Calculated properties

rigid-ion Morse (force field) run on ZnMgSiO4 (Imma), -1.6% biaxial strain in the (001) plane finished: ΔE vs. the undeformed cell = 3.042 meV per atom, mean in-plane stress (negative in compression) = -3.151 GPa